compound  symmetry  system  functional  remark  result
ZnBeS2(11-20) surface  No. 8  5.4 Å thick  hybrid DFT (HSE06)  -  calculated minimum direct band gap 3.474 eV
ZrTaCSn  No. 164  -  vdW-DF-C09  -  density of states within about 0.2 eV of the Fermi energy 0.394 states/eV per atom
KPO2H2  C2/c  -  r2SCAN+D3(BJ)-ATM  -  calculated largest gap near E_F 5.751 eV; calculated electronic gap between occupied and empty levels 5.751 eV
LiFeC2O6  R-3  S substituting for O, 1 in 24  DFT (r2SCAN)  not the ground state  lattice parameter along the a axis 4.690 Å; lattice parameter c 15.33 Å; mean separation between the doped site and its nearest neighbour (NN) 1.712 Å; change in average atomic volume 5.447 %
AuRb3KBr2Cl  No. 6  -  PET-OMAD-S (machine-learned potential)  -  formation enthalpy -1.41 eV atom⁻¹
ZnCuAl4O8  F-43m  -  PBEsol+DMFT  -  calculated E_g 4.43 eV
TaAt4  No. 12  Te_{At} center (site 3 of 3), 1 out of 24  rVV10  -  substitution energy 0.86 eV
BiZn4Sr4As3F4  No. 107  -  SevenNet-0 (machine-learned potential)  -  compression modulus 48 GPa